## InGaZnO4 (amorphous), Zn atom (bonded to 4 O; 2.44 Å from the defect) at interstitial H (charge -1; as a hydroxyl; nearest metals Zn at 2.3 Å, In at 2.4 Å, Zn at 2.4 Å, Zn at 2.5 Å and Zn at 2.8 Å)
HSE06 on r2SCAN geometries results
remark: such values missed their lab check; a learned potential made the glass; it may ionize in a larger cell; metals trap two of the electrons, and in HSE06 such forms are almost never as stable as charge +1; includes a lasting rearrangement of the glass
⁶⁷Zn quadrupolar coupling constant C_Q: 23.9 MHz